DFT results

Crystal & Symmetry & System & Method & Remark & Result \\
\hline
Zr6Ti4AgPd & I4/mmm & - & HISS & - & density of states within about 0.4 eV of the Fermi level 0.738 states/eV per atom \\
YAlHfN2 & C2/m & - & r²SCAN+D3(BJ) & - & density of states within about 0.4 eV of the Fermi level 0.386 states/eV per atom; highest zone-centre vibration of the computed cell 559.2 cm⁻¹ \\
La2AsSb & R-3m & - & HISS & - & density of states within about 0.4 eV of the Fermi level 0.069 states/eV per atom \\
Mg2AgZn2Hg & C2/m & - & rSCAN & - & density of states within about 0.4 eV of the Fermi level 0.257 states/eV per atom \\
ZrScSb & P4/nmm & - & TM & - & density of states within about 0.4 eV of the Fermi level 0.895 states/eV per atom \\
NaAgFeBr4 & P2/m & - & PBEsol+SOC & - & density of states within about 0.4 eV of the Fermi level 0.470 states/eV per atom; largest spin moment on one atom 3.484 μB; largest orbital moment on one atom, in size 0.144 μB \\
L12 CrPd3 & - & -1.5% uniaxial strain along [001] & DFT-HSE06 & - & density of states within about 0.4 eV of the Fermi level 0.774 states/eV per atom; spin polarisation near the Fermi level -14.44 %; largest spin moment on one atom 3.820 μB \\
Si3P4 & Fd-3m & - & PBEsol+D3(BJ) & doubtful & density of states within about 0.4 eV of the Fermi level 0.367 states/eV per atom \\
CuAgHgGeSe3Te & P1 & - & optB88-vdW & - & density of states within about 0.4 eV of the Fermi level 0.170 states/eV per atom \\
TaPd & P4/mmm & - & DFT-HSE06 & - & density of states within about 0.4 eV of the Fermi level 0.565 states/eV per atom; highest zone-centre vibration of the computed cell 216.0 cm⁻¹ \\
HfSe & P63/mmc & - & DFT-PBEsol & - & density of states within about 0.4 eV of the Fermi level 0.301 states/eV per atom \\
IrNi2InC & P4/mmm & - & DFT-PBEsol & - & density of states within about 0.4 eV of the Fermi level 0.516 states/eV per atom; highest zone-centre vibration of the computed cell 849.9 cm⁻¹ \\
Zr4AgGa & I422 & - & DFT (LDA) & - & density of states within about 0.4 eV of the Fermi level 1.205 states/eV per atom \\
YLu3Zr2P6 & Amm2 & +0.75% biaxial strain in the (010) plane & DFT-r2SCAN & - & density of states within about 0.4 eV of the Fermi level 0.257 states/eV per atom; energy relative to the unstrained cell 2.025 meV/atom; mean in-plane stress, positive in tension 2.070 GPa \\
CrPdFe2Ni2 & Imm2 & - & AM05 & not the ground state & density of states within about 0.4 eV of the Fermi level 1.492 states/eV per atom; spin polarisation near the Fermi level 8.83 %; largest spin moment on one atom 2.936 μB \\
RhPb2 & Fm-3m & - & r²SCAN-L & doubtful & density of states within about 0.4 eV of the Fermi level 0.590 states/eV per atom \\
LuPtP & Amm2 & - & DFT-HSE06 & - & density of states within about 0.4 eV of the Fermi level 0.286 states/eV per atom \\
Y2Zn4Al3Ga & C222 & - & r²SCAN+rVV10 & - & density of states within about 0.4 eV of the Fermi level 0.244 states/eV per atom; energy of mixing from YZn2Ga2 and YZn2Al2 in the I4/mmm structure -0.597 meV/atom \\
Co2AlSi & P4/mmm & - & DFT-HSE06 & - & density of states within about 0.4 eV of the Fermi level 0.192 states/eV per atom; spin polarisation near the Fermi level 26.19 %; highest zone-centre vibration of the computed cell 422.2 cm⁻¹; largest spin moment on one atom 0.907 μB; energy of mixing from CoSi and CoAl in the Pm-3m structure -104.9 meV/atom \\
InNiBi & F-43m & - & DFT-HSE06 & - & density of states within about 0.4 eV of the Fermi level 0.379 states/eV per atom; highest zone-centre vibration of the computed cell 155.9 cm⁻¹ \\
MgMnPt2 & Pmmm & at 1.5 GPa & TASK & - & density of states within about 0.4 eV of the Fermi level 0.245 states/eV per atom; largest spin moment on one atom 4.278 μB \\
Ca2Ni2Ga & C2/m & - & DFT-HSE06 & - & density of states within about 0.4 eV of the Fermi level 0.394 states/eV per atom \\
AlNiPt2 & P4/mmm & - & vdW-DF-C09 & - & density of states within about 0.4 eV of the Fermi level 0.802 states/eV per atom; spin polarisation near the Fermi level -12.63 %; largest spin moment on one atom 0.294 μB \\
Hf5ZrAuSn & Pmm2 & - & r²SCAN+SOC & - & density of states within about 0.4 eV of the Fermi level 0.769 states/eV per atom \\